Simulation summary

crystal & symmetry & method & DOS at E_F [per eV per atom] \\
\hline
Y5PtIn2 & Pbam & r2SCAN & 0.75 \\